Relaxed structures from a DFT study of an adlayer of CO on Al-terminated NiAl(100)

They can include metastable forms and reference structures, such as a clean host or a free molecule. Learned potentials proposed many of the starting structures, and made any amorphous part.

A slab (Al48CNi36O), relaxed in rev-vdW-DF2 with the first 48 atoms held:
86
Lattice="10.3862 0 0 -3.9947 9.5872 0 0 0 27.5" pbc="T T F"
Al 1.997 0.4 6
Al 5.992 1.198 6
Al -0.399 1.997 6
Al 3.595 2.796 6
Al 7.59 3.595 6
Al 1.198 4.394 6
Al 5.193 5.193 6
Al -1.198 5.992 6
Al 2.796 6.791 6
Al 6.791 7.59 6
Al 0.399 8.389 6
Al 4.394 9.188 6
Ni 0 0 7.44
Ni 3.995 0.799 7.44
Ni 7.989 1.598 7.44
Ni 1.598 2.397 7.44
Ni 5.593 3.196 7.44
Ni -0.799 3.995 7.44
Ni 3.196 4.794 7.44
Ni 7.19 5.593 7.44
Ni 0.799 6.392 7.44
Ni 4.794 7.19 7.44
Ni -1.598 7.989 7.44
Ni 2.397 8.788 7.44
Al 1.997 0.4 8.881
Al 5.992 1.198 8.881
Al -0.399 1.997 8.881
Al 3.595 2.796 8.881
Al 7.59 3.595 8.881
Al 1.198 4.394 8.881
Al 5.193 5.193 8.881
Al -1.198 5.992 8.881
Al 2.796 6.791 8.881
Al 6.791 7.59 8.881
Al 0.399 8.389 8.881
Al 4.394 9.188 8.881
Ni 0 0 10.321
Ni 3.995 0.799 10.321
Ni 7.989 1.598 10.321
Ni 1.598 2.397 10.321
Ni 5.593 3.196 10.321
Ni -0.799 3.995 10.321
Ni 3.196 4.794 10.321
Ni 7.19 5.593 10.321
Ni 0.799 6.392 10.321
Ni 4.794 7.19 10.321
Ni -1.598 7.989 10.321
Ni 2.397 8.788 10.321
Al 2.02 0.41 11.768
Al 5.996 1.186 11.772
Al -0.381 2.002 11.761
Al 3.599 2.788 11.76
Al 7.603 3.596 11.772
Al 1.164 4.386 11.769
Al 5.202 5.193 11.76
Al -1.228 5.985 11.777
Al 2.79 6.825 11.769
Al 6.79 7.565 11.768
Al 0.395 8.419 11.777
Al 4.397 9.169 11.761
Ni 3.15 4.824 13.117
Ni 8.04 1.564 13.169
Ni 5.603 3.189 13.191
Ni 0.751 6.423 13.189
Ni -1.628 8.009 13.203
Ni -3.966 9.568 13.198
Ni 1.628 2.378 13.271
Ni -0.823 3.998 13.303
Ni 4.823 7.17 13.271
Ni 2.385 8.809 13.303
Ni 4.04 0.839 13.359
Ni 7.17 5.535 13.359
Al 1.991 0.401 14.632
Al 6.075 1.232 14.646
Al -0.381 1.957 14.604
Al 3.622 2.85 14.614
Al 7.591 3.506 14.646
Al 5.154 5.147 14.614
Al -1.2 6.037 14.627
Al 6.788 7.596 14.632
Al 0.357 8.373 14.627
Al 4.438 9.186 14.604
Al 1.121 4.378 14.651
Al 2.781 6.869 14.651
C 2.871 5.011 15.262
O 3.998 4.258 15.854

A slab (Al48CNi36O), relaxed in rev-vdW-DF2 with the first 48 atoms held:
86
Lattice="10.3862 0 0 -3.9947 9.5872 0 0 0 27.5" pbc="T T F"
Al 1.997 0.4 6
Al 5.992 1.198 6
Al -0.399 1.997 6
Al 3.595 2.796 6
Al 7.59 3.595 6
Al 1.198 4.394 6
Al 5.193 5.193 6
Al -1.198 5.992 6
Al 2.796 6.791 6
Al 6.791 7.59 6
Al 0.399 8.389 6
Al 4.394 9.188 6
Ni 0 0 7.44
Ni 3.995 0.799 7.44
Ni 7.989 1.598 7.44
Ni 1.598 2.397 7.44
Ni 5.593 3.196 7.44
Ni -0.799 3.995 7.44
Ni 3.196 4.794 7.44
Ni 7.19 5.593 7.44
Ni 0.799 6.392 7.44
Ni 4.794 7.19 7.44
Ni -1.598 7.989 7.44
Ni 2.397 8.788 7.44
Al 1.997 0.4 8.881
Al 5.992 1.198 8.881
Al -0.399 1.997 8.881
Al 3.595 2.796 8.881
Al 7.59 3.595 8.881
Al 1.198 4.394 8.881
Al 5.193 5.193 8.881
Al -1.198 5.992 8.881
Al 2.796 6.791 8.881
Al 6.791 7.59 8.881
Al 0.399 8.389 8.881
Al 4.394 9.188 8.881
Ni 0 0 10.321
Ni 3.995 0.799 10.321
Ni 7.989 1.598 10.321
Ni 1.598 2.397 10.321
Ni 5.593 3.196 10.321
Ni -0.799 3.995 10.321
Ni 3.196 4.794 10.321
Ni 7.19 5.593 10.321
Ni 0.799 6.392 10.321
Ni 4.794 7.19 10.321
Ni -1.598 7.989 10.321
Ni 2.397 8.788 10.321
Al 1.997 0.399 11.751
Al 5.989 1.195 11.776
Al -0.409 2.003 11.776
Al 3.596 2.798 11.769
Al 7.59 3.595 11.77
Al 1.197 4.39 11.775
Al 5.193 5.193 11.763
Al -1.197 5.996 11.776
Al 2.796 6.791 11.771
Al 6.79 7.589 11.769
Al 0.408 8.383 11.776
Al 4.397 9.191 11.775
Ni 5.593 3.198 13.24
Ni 3.197 4.795 13.241
Ni 7.188 5.591 13.24
Ni 4.793 7.188 13.241
Ni 0.019 0.01 13.255
Ni 3.975 0.789 13.255
Ni 7.972 1.597 13.266
Ni 1.597 2.375 13.254
Ni -0.805 4.011 13.266
Ni 0.805 6.375 13.267
Ni -1.596 8.011 13.256
Ni 2.415 8.789 13.266
Al 1.996 0.4 14.611
Al 5.968 1.198 14.629
Al -0.417 2.009 14.623
Al 3.603 2.808 14.615
Al 7.579 3.602 14.624
Al 1.207 4.371 14.629
Al 5.193 5.193 14.613
Al -1.208 6.014 14.629
Al 2.807 6.784 14.624
Al 6.783 7.578 14.615
Al 0.418 8.377 14.623
Al 4.419 9.188 14.629
C 1.995 0.406 16.596
O 1.993 0.409 17.749

A slab (Al48C3Ni36O3), relaxed in rev-vdW-DF2 with the first 48 atoms held:
90
Lattice="10.3862 0 0 -3.9947 9.5872 0 0 0 27.5" pbc="T T F"
Al 1.997 0.4 6
Al 5.992 1.198 6
Al -0.399 1.997 6
Al 3.595 2.796 6
Al 7.59 3.595 6
Al 1.198 4.394 6
Al 5.193 5.193 6
Al -1.198 5.992 6
Al 2.796 6.791 6
Al 6.791 7.59 6
Al 0.399 8.389 6
Al 4.394 9.188 6
Ni 0 0 7.44
Ni 3.995 0.799 7.44
Ni 7.989 1.598 7.44
Ni 1.598 2.397 7.44
Ni 5.593 3.196 7.44
Ni -0.799 3.995 7.44
Ni 3.196 4.794 7.44
Ni 7.19 5.593 7.44
Ni 0.799 6.392 7.44
Ni 4.794 7.19 7.44
Ni -1.598 7.989 7.44
Ni 2.397 8.788 7.44
Al 1.997 0.4 8.881
Al 5.992 1.198 8.881
Al -0.399 1.997 8.881
Al 3.595 2.796 8.881
Al 7.59 3.595 8.881
Al 1.198 4.394 8.881
Al 5.193 5.193 8.881
Al -1.198 5.992 8.881
Al 2.796 6.791 8.881
Al 6.791 7.59 8.881
Al 0.399 8.389 8.881
Al 4.394 9.188 8.881
Ni 0 0 10.321
Ni 3.995 0.799 10.321
Ni 7.989 1.598 10.321
Ni 1.598 2.397 10.321
Ni 5.593 3.196 10.321
Ni -0.799 3.995 10.321
Ni 3.196 4.794 10.321
Ni 7.19 5.593 10.321
Ni 0.799 6.392 10.321
Ni 4.794 7.19 10.321
Ni -1.598 7.989 10.321
Ni 2.397 8.788 10.321
Al 2.002 0.407 11.748
Al 6.003 1.194 11.741
Al -0.408 2.025 11.746
Al 3.59 2.789 11.748
Al 1.17 4.391 11.746
Al 2.813 6.792 11.745
Al 0.408 8.381 11.741
Al 4.399 9.172 11.745
Al 7.582 3.618 11.76
Al 5.206 5.191 11.757
Al -1.223 5.99 11.76
Al 6.798 7.579 11.757
Ni 10.369 0.027 13.123
Ni 3.164 4.799 13.123
Ni 4.039 0.769 13.153
Ni 7.976 1.605 13.161
Ni 1.619 2.383 13.204
Ni 5.55 3.177 13.18
Ni 0.787 6.401 13.161
Ni -1.597 8.036 13.18
Ni 2.436 8.762 13.19
Ni -0.835 4.019 13.262
Ni 4.859 7.147 13.291
Ni 7.174 5.604 13.355
Al 6.08 1.25 14.643
Al -0.396 2.065 14.627
Al 7.556 3.561 14.598
Al 1.137 4.365 14.627
Al 5.171 5.121 14.616
Al -1.179 6.037 14.598
Al 2.804 6.848 14.616
Al 6.849 7.638 14.616
Al 0.385 8.287 14.643
Al 4.344 9.159 14.616
Al 1.983 0.418 14.717
Al 3.573 2.802 14.717
C 10.069 0.216 15.273
C 4.354 0.56 15.284
C 2.875 5.003 15.274
O 3.227 1.311 15.846
O 4.011 4.283 15.861
O -3.21 9.031 15.861

A slab (Al48C3Ni36O3), relaxed in rev-vdW-DF2 with the first 48 atoms held:
90
Lattice="10.3862 0 0 -3.9947 9.5872 0 0 0 27.5" pbc="T T F"
Al 1.997 0.4 6
Al 5.992 1.198 6
Al -0.399 1.997 6
Al 3.595 2.796 6
Al 7.59 3.595 6
Al 1.198 4.394 6
Al 5.193 5.193 6
Al -1.198 5.992 6
Al 2.796 6.791 6
Al 6.791 7.59 6
Al 0.399 8.389 6
Al 4.394 9.188 6
Ni 0 0 7.44
Ni 3.995 0.799 7.44
Ni 7.989 1.598 7.44
Ni 1.598 2.397 7.44
Ni 5.593 3.196 7.44
Ni -0.799 3.995 7.44
Ni 3.196 4.794 7.44
Ni 7.19 5.593 7.44
Ni 0.799 6.392 7.44
Ni 4.794 7.19 7.44
Ni -1.598 7.989 7.44
Ni 2.397 8.788 7.44
Al 1.997 0.4 8.881
Al 5.992 1.198 8.881
Al -0.399 1.997 8.881
Al 3.595 2.796 8.881
Al 7.59 3.595 8.881
Al 1.198 4.394 8.881
Al 5.193 5.193 8.881
Al -1.198 5.992 8.881
Al 2.796 6.791 8.881
Al 6.791 7.59 8.881
Al 0.399 8.389 8.881
Al 4.394 9.188 8.881
Ni 0 0 10.321
Ni 3.995 0.799 10.321
Ni 7.989 1.598 10.321
Ni 1.598 2.397 10.321
Ni 5.593 3.196 10.321
Ni -0.799 3.995 10.321
Ni 3.196 4.794 10.321
Ni 7.19 5.593 10.321
Ni 0.799 6.392 10.321
Ni 4.794 7.19 10.321
Ni -1.598 7.989 10.321
Ni 2.397 8.788 10.321
Al 1.986 0.369 11.745
Al 5.988 1.221 11.742
Al -0.41 1.97 11.74
Al 3.619 2.818 11.745
Al 7.591 3.58 11.739
Al 1.22 4.414 11.74
Al 5.196 5.185 11.735
Al -1.184 5.997 11.739
Al 2.772 6.781 11.742
Al 6.799 7.591 11.735
Al 0.377 8.384 11.742
Al 4.394 9.214 11.742
Ni 3.963 0.82 13.109
Ni 1.607 2.39 13.11
Ni -0.756 3.966 13.095
Ni 7.205 5.583 13.131
Ni 4.763 7.211 13.085
Ni 2.367 8.808 13.128
Ni 7.927 1.584 13.308
Ni 3.218 4.765 13.254
Ni 0.788 6.455 13.308
Ni -3.96 9.579 13.254
Ni 5.662 3.239 13.358
Ni -1.611 7.909 13.358
Al 1.937 0.38 14.636
Al 5.95 1.151 14.604
Al -0.369 1.94 14.605
Al 3.59 2.86 14.636
Al 7.652 3.636 14.595
Al 1.264 4.388 14.605
Al 5.23 5.257 14.571
Al -1.212 5.918 14.595
Al 2.752 6.789 14.601
Al 6.747 7.531 14.571
Al 0.427 8.446 14.604
Al 4.379 9.229 14.601
C 3.675 1.012 15.266
C -0.483 3.784 15.251
C 4.49 7.393 15.253
O 5.612 6.645 15.842
O 4.796 0.265 15.859
O -1.601 4.529 15.859

A slab (Al48C3Ni36O3), relaxed in rev-vdW-DF2 with the first 48 atoms held:
90
Lattice="10.3862 0 0 -3.9947 9.5872 0 0 0 27.5" pbc="T T F"
Al 1.997 0.4 6
Al 5.992 1.198 6
Al -0.399 1.997 6
Al 3.595 2.796 6
Al 7.59 3.595 6
Al 1.198 4.394 6
Al 5.193 5.193 6
Al -1.198 5.992 6
Al 2.796 6.791 6
Al 6.791 7.59 6
Al 0.399 8.389 6
Al 4.394 9.188 6
Ni 0 0 7.44
Ni 3.995 0.799 7.44
Ni 7.989 1.598 7.44
Ni 1.598 2.397 7.44
Ni 5.593 3.196 7.44
Ni -0.799 3.995 7.44
Ni 3.196 4.794 7.44
Ni 7.19 5.593 7.44
Ni 0.799 6.392 7.44
Ni 4.794 7.19 7.44
Ni -1.598 7.989 7.44
Ni 2.397 8.788 7.44
Al 1.997 0.4 8.881
Al 5.992 1.198 8.881
Al -0.399 1.997 8.881
Al 3.595 2.796 8.881
Al 7.59 3.595 8.881
Al 1.198 4.394 8.881
Al 5.193 5.193 8.881
Al -1.198 5.992 8.881
Al 2.796 6.791 8.881
Al 6.791 7.59 8.881
Al 0.399 8.389 8.881
Al 4.394 9.188 8.881
Ni 0 0 10.321
Ni 3.995 0.799 10.321
Ni 7.989 1.598 10.321
Ni 1.598 2.397 10.321
Ni 5.593 3.196 10.321
Ni -0.799 3.995 10.321
Ni 3.196 4.794 10.321
Ni 7.19 5.593 10.321
Ni 0.799 6.392 10.321
Ni 4.794 7.19 10.321
Ni -1.598 7.989 10.321
Ni 2.397 8.788 10.321
Al 2.012 0.42 11.745
Al 5.979 1.177 11.745
Al -0.395 2.008 11.736
Al 3.588 2.788 11.736
Al 7.605 3.615 11.745
Al 1.186 4.373 11.745
Al 5.198 5.203 11.736
Al -1.206 5.984 11.736
Al 2.811 6.811 11.745
Al 6.779 7.568 11.745
Al 0.404 8.399 11.736
Al 4.387 9.179 11.736
Ni 10.38 0.004 13.121
Ni 7.968 1.61 13.098
Ni 5.586 3.199 13.121
Ni 3.175 4.808 13.098
Ni 0.793 6.396 13.121
Ni -1.618 8.004 13.098
Ni 4.036 0.815 13.296
Ni 1.599 2.353 13.296
Ni -0.758 4.01 13.297
Ni 7.193 5.548 13.297
Ni 4.835 7.205 13.296
Ni 2.4 8.744 13.296
Al 2.005 0.447 14.627
Al 5.951 1.172 14.627
Al -0.422 1.93 14.577
Al 3.648 2.842 14.577
Al 7.598 3.642 14.627
Al 1.158 4.369 14.627
Al 5.172 5.126 14.576
Al -1.145 6.038 14.577
Al 2.805 6.838 14.627
Al 6.751 7.564 14.627
Al 0.378 8.323 14.577
Al 4.448 9.233 14.577
C 7.683 1.802 15.265
C 2.891 4.997 15.265
C -1.903 8.193 15.265
O 8.806 1.052 15.839
O 4.014 4.249 15.839
O -0.78 7.445 15.839

A slab (Al48C3Ni36O3), relaxed in rev-vdW-DF2 with the first 48 atoms held:
90
Lattice="10.3862 0 0 -3.9947 9.5872 0 0 0 27.5" pbc="T T F"
Al 1.997 0.4 6
Al 5.992 1.198 6
Al -0.399 1.997 6
Al 3.595 2.796 6
Al 7.59 3.595 6
Al 1.198 4.394 6
Al 5.193 5.193 6
Al -1.198 5.992 6
Al 2.796 6.791 6
Al 6.791 7.59 6
Al 0.399 8.389 6
Al 4.394 9.188 6
Ni 0 0 7.44
Ni 3.995 0.799 7.44
Ni 7.989 1.598 7.44
Ni 1.598 2.397 7.44
Ni 5.593 3.196 7.44
Ni -0.799 3.995 7.44
Ni 3.196 4.794 7.44
Ni 7.19 5.593 7.44
Ni 0.799 6.392 7.44
Ni 4.794 7.19 7.44
Ni -1.598 7.989 7.44
Ni 2.397 8.788 7.44
Al 1.997 0.4 8.881
Al 5.992 1.198 8.881
Al -0.399 1.997 8.881
Al 3.595 2.796 8.881
Al 7.59 3.595 8.881
Al 1.198 4.394 8.881
Al 5.193 5.193 8.881
Al -1.198 5.992 8.881
Al 2.796 6.791 8.881
Al 6.791 7.59 8.881
Al 0.399 8.389 8.881
Al 4.394 9.188 8.881
Ni 0 0 10.321
Ni 3.995 0.799 10.321
Ni 7.989 1.598 10.321
Ni 1.598 2.397 10.321
Ni 5.593 3.196 10.321
Ni -0.799 3.995 10.321
Ni 3.196 4.794 10.321
Ni 7.19 5.593 10.321
Ni 0.799 6.392 10.321
Ni 4.794 7.19 10.321
Ni -1.598 7.989 10.321
Ni 2.397 8.788 10.321
Al 2.011 0.37 11.743
Al -0.432 1.999 11.743
Al 3.6 2.799 11.745
Al 1.199 4.399 11.745
Al 5.193 5.168 11.738
Al 2.773 6.781 11.738
Al 6.818 7.602 11.728
Al 4.395 9.217 11.729
Al 5.993 1.217 11.756
Al 7.576 3.595 11.757
Al -1.181 6 11.756
Al 0.404 8.376 11.757
Ni 1.565 2.348 13.085
Ni 7.18 5.627 13.113
Ni 4.802 7.204 13.079
Ni 2.433 8.792 13.113
Ni 4.008 0.795 13.205
Ni -0.807 4.005 13.205
Ni 3.212 4.819 13.183
Ni 6.373 9.559 13.167
Ni 7.956 1.669 13.325
Ni -1.52 7.986 13.325
Ni 5.574 3.142 13.362
Ni 0.757 6.354 13.362
Al 2.03 0.355 14.61
Al 5.948 1.156 14.64
Al -0.453 2.01 14.61
Al 3.529 2.798 14.572
Al 7.591 3.663 14.63
Al 1.226 4.333 14.572
Al 5.131 5.218 14.598
Al -1.221 5.935 14.639
Al 2.843 6.743 14.599
Al 6.769 7.666 14.6
Al 0.462 8.416 14.629
Al 4.473 9.197 14.6
C 1.394 2.091 15.249
C 6.865 5.832 15.262
C 2.743 8.58 15.262
O 2.142 3.214 15.836
O 7.969 5.084 15.873
O 1.627 9.311 15.873

A slab (Al48C4Ni36O4), relaxed in rev-vdW-DF2 with the first 48 atoms held:
92
Lattice="10.3862 0 0 -3.9947 9.5872 0 0 0 27.5" pbc="T T F"
Al 1.997 0.4 6
Al 5.992 1.198 6
Al -0.399 1.997 6
Al 3.595 2.796 6
Al 7.59 3.595 6
Al 1.198 4.394 6
Al 5.193 5.193 6
Al -1.198 5.992 6
Al 2.796 6.791 6
Al 6.791 7.59 6
Al 0.399 8.389 6
Al 4.394 9.188 6
Ni 0 0 7.44
Ni 3.995 0.799 7.44
Ni 7.989 1.598 7.44
Ni 1.598 2.397 7.44
Ni 5.593 3.196 7.44
Ni -0.799 3.995 7.44
Ni 3.196 4.794 7.44
Ni 7.19 5.593 7.44
Ni 0.799 6.392 7.44
Ni 4.794 7.19 7.44
Ni -1.598 7.989 7.44
Ni 2.397 8.788 7.44
Al 1.997 0.4 8.881
Al 5.992 1.198 8.881
Al -0.399 1.997 8.881
Al 3.595 2.796 8.881
Al 7.59 3.595 8.881
Al 1.198 4.394 8.881
Al 5.193 5.193 8.881
Al -1.198 5.992 8.881
Al 2.796 6.791 8.881
Al 6.791 7.59 8.881
Al 0.399 8.389 8.881
Al 4.394 9.188 8.881
Ni 0 0 10.321
Ni 3.995 0.799 10.321
Ni 7.989 1.598 10.321
Ni 1.598 2.397 10.321
Ni 5.593 3.196 10.321
Ni -0.799 3.995 10.321
Ni 3.196 4.794 10.321
Ni 7.19 5.593 10.321
Ni 0.799 6.392 10.321
Ni 4.794 7.19 10.321
Ni -1.598 7.989 10.321
Ni 2.397 8.788 10.321
Al 1.997 0.399 11.748
Al 5.995 1.202 11.731
Al -0.397 2.002 11.731
Al 3.595 2.796 11.748
Al 7.588 3.59 11.731
Al 1.195 4.39 11.731
Al 5.193 5.193 11.748
Al -1.195 5.996 11.731
Al 2.799 6.796 11.731
Al 6.791 7.59 11.748
Al 0.397 8.384 11.731
Al 4.391 9.183 11.731
Ni 10.357 0.019 13.13
Ni 4.024 0.779 13.129
Ni 3.166 4.813 13.13
Ni 7.22 5.573 13.13
Ni 7.971 1.609 13.168
Ni 1.629 2.376 13.19
Ni 5.561 3.217 13.189
Ni -0.779 3.982 13.168
Ni 0.78 6.403 13.168
Ni 4.825 7.169 13.191
Ni -1.631 8.01 13.19
Ni 2.416 8.775 13.169
Al 6.051 1.246 14.607
Al -0.379 2.069 14.608
Al 7.569 3.523 14.607
Al 1.14 4.346 14.608
Al -1.14 6.038 14.607
Al 2.818 6.863 14.608
Al 0.378 8.316 14.607
Al 4.336 9.14 14.608
Al 1.998 0.4 14.708
Al 3.595 2.796 14.708
Al 5.193 5.192 14.709
Al 6.79 7.589 14.709
C 10.048 0.225 15.278
C 4.333 0.573 15.276
C 2.857 5.019 15.277
C 7.529 5.366 15.277
O 3.212 1.321 15.843
O 3.979 4.271 15.843
O 6.408 6.114 15.844
O -3.211 9.064 15.844

A slab (Al48C4Ni36O4), relaxed in rev-vdW-DF2 with the first 48 atoms held:
92
Lattice="10.3862 0 0 -3.9947 9.5872 0 0 0 27.5" pbc="T T F"
Al 1.997 0.4 6
Al 5.992 1.198 6
Al -0.399 1.997 6
Al 3.595 2.796 6
Al 7.59 3.595 6
Al 1.198 4.394 6
Al 5.193 5.193 6
Al -1.198 5.992 6
Al 2.796 6.791 6
Al 6.791 7.59 6
Al 0.399 8.389 6
Al 4.394 9.188 6
Ni 0 0 7.44
Ni 3.995 0.799 7.44
Ni 7.989 1.598 7.44
Ni 1.598 2.397 7.44
Ni 5.593 3.196 7.44
Ni -0.799 3.995 7.44
Ni 3.196 4.794 7.44
Ni 7.19 5.593 7.44
Ni 0.799 6.392 7.44
Ni 4.794 7.19 7.44
Ni -1.598 7.989 7.44
Ni 2.397 8.788 7.44
Al 1.997 0.4 8.881
Al 5.992 1.198 8.881
Al -0.399 1.997 8.881
Al 3.595 2.796 8.881
Al 7.59 3.595 8.881
Al 1.198 4.394 8.881
Al 5.193 5.193 8.881
Al -1.198 5.992 8.881
Al 2.796 6.791 8.881
Al 6.791 7.59 8.881
Al 0.399 8.389 8.881
Al 4.394 9.188 8.881
Ni 0 0 10.321
Ni 3.995 0.799 10.321
Ni 7.989 1.598 10.321
Ni 1.598 2.397 10.321
Ni 5.593 3.196 10.321
Ni -0.799 3.995 10.321
Ni 3.196 4.794 10.321
Ni 7.19 5.593 10.321
Ni 0.799 6.392 10.321
Ni 4.794 7.19 10.321
Ni -1.598 7.989 10.321
Ni 2.397 8.788 10.321
Al 6.007 1.204 11.737
Al -0.388 1.998 11.718
Al 3.608 2.794 11.74
Al 7.597 3.587 11.741
Al 1.191 4.406 11.724
Al 5.202 5.181 11.738
Al -1.203 6.015 11.748
Al 2.784 6.793 11.722
Al 0.376 8.388 11.741
Al 4.387 9.177 11.728
Al 1.997 0.403 11.76
Al 6.796 7.58 11.758
Ni 10.344 -0.001 13.116
Ni 4.04 0.78 13.135
Ni 3.172 4.813 13.117
Ni 7.224 5.573 13.144
Ni 4.792 7.128 13.144
Ni 8.021 1.601 13.218
Ni 1.641 2.421 13.15
Ni 5.573 3.217 13.191
Ni -0.771 3.989 13.177
Ni 0.762 6.427 13.186
Ni 2.4 8.769 13.152
Ni -1.665 8.073 13.313
Al -0.345 2.025 14.546
Al 6.07 1.257 14.606
Al 7.59 3.512 14.614
Al 1.146 4.373 14.587
Al -1.155 6.047 14.631
Al 2.808 6.856 14.593
Al 0.369 8.334 14.636
Al 4.297 9.128 14.59
Al 1.938 0.505 14.741
Al 3.612 2.803 14.693
Al 5.19 5.18 14.704
Al 6.738 7.544 14.724
C 6.12 9.331 15.233
C 4.375 0.589 15.285
C 2.861 5.018 15.276
C 7.535 5.332 15.307
O 0.402 0.881 15.845
O 3.25 1.325 15.835
O 3.975 4.267 15.843
O 6.402 6.059 15.866

A slab (Al48C4Ni36O4), relaxed in rev-vdW-DF2 with the first 48 atoms held:
92
Lattice="10.3862 0 0 -3.9947 9.5872 0 0 0 27.5" pbc="T T F"
Al 1.997 0.4 6
Al 5.992 1.198 6
Al -0.399 1.997 6
Al 3.595 2.796 6
Al 7.59 3.595 6
Al 1.198 4.394 6
Al 5.193 5.193 6
Al -1.198 5.992 6
Al 2.796 6.791 6
Al 6.791 7.59 6
Al 0.399 8.389 6
Al 4.394 9.188 6
Ni 0 0 7.44
Ni 3.995 0.799 7.44
Ni 7.989 1.598 7.44
Ni 1.598 2.397 7.44
Ni 5.593 3.196 7.44
Ni -0.799 3.995 7.44
Ni 3.196 4.794 7.44
Ni 7.19 5.593 7.44
Ni 0.799 6.392 7.44
Ni 4.794 7.19 7.44
Ni -1.598 7.989 7.44
Ni 2.397 8.788 7.44
Al 1.997 0.4 8.881
Al 5.992 1.198 8.881
Al -0.399 1.997 8.881
Al 3.595 2.796 8.881
Al 7.59 3.595 8.881
Al 1.198 4.394 8.881
Al 5.193 5.193 8.881
Al -1.198 5.992 8.881
Al 2.796 6.791 8.881
Al 6.791 7.59 8.881
Al 0.399 8.389 8.881
Al 4.394 9.188 8.881
Ni 0 0 10.321
Ni 3.995 0.799 10.321
Ni 7.989 1.598 10.321
Ni 1.598 2.397 10.321
Ni 5.593 3.196 10.321
Ni -0.799 3.995 10.321
Ni 3.196 4.794 10.321
Ni 7.19 5.593 10.321
Ni 0.799 6.392 10.321
Ni 4.794 7.19 10.321
Ni -1.598 7.989 10.321
Ni 2.397 8.788 10.321
Al 2.014 0.398 11.739
Al 5.995 1.201 11.735
Al 3.586 2.799 11.72
Al 7.589 3.591 11.735
Al 5.188 5.2 11.72
Al -1.204 5.994 11.743
Al 6.799 7.575 11.739
Al 0.396 8.394 11.743
Al -0.395 1.99 11.753
Al 1.182 4.388 11.752
Al 2.796 6.808 11.752
Al 4.402 9.187 11.753
Ni -0.818 4.006 13.134
Ni 3.194 4.795 13.075
Ni 2.379 8.802 13.134
Ni -3.935 9.548 13.147
Ni 3.978 0.857 13.192
Ni 8.035 1.567 13.185
Ni 1.57 2.374 13.207
Ni 5.588 3.199 13.154
Ni 7.13 5.586 13.192
Ni 0.813 6.382 13.196
Ni 4.804 7.225 13.207
Ni -1.573 7.972 13.185
Al 2.086 0.465 14.646
Al 6.019 1.281 14.591
Al 3.59 2.85 14.578
Al 7.524 3.539 14.59
Al 5.141 5.177 14.578
Al -1.185 6.052 14.619
Al 6.764 7.483 14.646
Al 0.349 8.354 14.619
Al -0.413 1.989 14.715
Al 1.155 4.35 14.699
Al 2.82 6.848 14.698
Al 4.397 9.204 14.715
C 2.957 4.953 15.193
C -1.168 4.21 15.293
C 2.057 9.046 15.294
C -3.627 9.343 15.288
O 9.629 0.506 15.846
O 4.08 4.204 15.838
O -0.059 3.454 15.866
O 3.181 8.313 15.867

A slab (Al48C4Ni36O4), relaxed in rev-vdW-DF2 with the first 48 atoms held:
92
Lattice="10.3862 0 0 -3.9947 9.5872 0 0 0 27.5" pbc="T T F"
Al 1.997 0.4 6
Al 5.992 1.198 6
Al -0.399 1.997 6
Al 3.595 2.796 6
Al 7.59 3.595 6
Al 1.198 4.394 6
Al 5.193 5.193 6
Al -1.198 5.992 6
Al 2.796 6.791 6
Al 6.791 7.59 6
Al 0.399 8.389 6
Al 4.394 9.188 6
Ni 0 0 7.44
Ni 3.995 0.799 7.44
Ni 7.989 1.598 7.44
Ni 1.598 2.397 7.44
Ni 5.593 3.196 7.44
Ni -0.799 3.995 7.44
Ni 3.196 4.794 7.44
Ni 7.19 5.593 7.44
Ni 0.799 6.392 7.44
Ni 4.794 7.19 7.44
Ni -1.598 7.989 7.44
Ni 2.397 8.788 7.44
Al 1.997 0.4 8.881
Al 5.992 1.198 8.881
Al -0.399 1.997 8.881
Al 3.595 2.796 8.881
Al 7.59 3.595 8.881
Al 1.198 4.394 8.881
Al 5.193 5.193 8.881
Al -1.198 5.992 8.881
Al 2.796 6.791 8.881
Al 6.791 7.59 8.881
Al 0.399 8.389 8.881
Al 4.394 9.188 8.881
Ni 0 0 10.321
Ni 3.995 0.799 10.321
Ni 7.989 1.598 10.321
Ni 1.598 2.397 10.321
Ni 5.593 3.196 10.321
Ni -0.799 3.995 10.321
Ni 3.196 4.794 10.321
Ni 7.19 5.593 10.321
Ni 0.799 6.392 10.321
Ni 4.794 7.19 10.321
Ni -1.598 7.989 10.321
Ni 2.397 8.788 10.321
Al 2.014 0.387 11.741
Al 5.983 1.196 11.737
Al -0.402 2.002 11.736
Al 3.584 2.792 11.743
Al 7.582 3.618 11.745
Al 1.196 4.375 11.738
Al 5.192 5.209 11.732
Al -1.21 5.967 11.74
Al 2.807 6.811 11.742
Al 6.793 7.583 11.738
Al 0.419 8.393 11.737
Al 4.393 9.191 11.735
Ni 0.007 0.011 13.142
Ni 7.968 1.628 13.105
Ni 1.585 2.355 13.135
Ni 5.534 3.22 13.149
Ni 3.187 4.817 13.108
Ni 0.809 6.367 13.115
Ni -1.564 7.959 13.109
Ni 4.004 0.813 13.198
Ni -0.744 3.977 13.21
Ni 2.409 8.774 13.247
Ni 7.126 5.582 13.282
Ni 4.827 7.227 13.297
Al 5.906 1.203 14.595
Al 7.588 3.636 14.592
Al 5.174 5.184 14.59
Al -1.161 5.895 14.59
Al 2.758 6.878 14.617
Al 6.808 7.624 14.571
Al 0.437 8.392 14.6
Al 4.429 9.231 14.56
Al 1.996 0.272 14.695
Al -0.424 1.942 14.715
Al 3.641 2.873 14.773
Al 1.149 4.29 14.772
C 1.864 2.143 15.218
C 2.923 5.034 15.196
C 7.651 1.796 15.26
C -1.278 7.717 15.279
O 8.723 0.996 15.85
O 0.72 2.827 15.899
O 4.079 4.396 15.88
O -2.44 8.385 15.87
